First-principles data

Task: estimate the r2SCAN meta-GGA result for interstitial O at the Si-terminated NiSi2(111)/N-terminated TiN(111) coincidence interface (one impurity atom per 0.88 nm², near-coincidence match of 7:12 surface cells, in-plane rotation 10.9°, misfit accommodated by straining TiN -2.8% and -2.8%) (remark: not checked against measurements; an idealized interface, with no sites tried inside the TiN; the fracture surfaces are metastable; the conductor would break within itself first).
Answer: free-surface segregation energy (interstitial, bulk NiSi2 reference, solute on the TiN fracture face, negative = binding) 0.57 eV